| crystal | space group | system | functional | volume [Å³/atom] |
|---|---|---|---|---|
| In5AlP6 | Pm, no. 6 | +0.75% (010) biaxial strain | r2SCAN | 25.0 |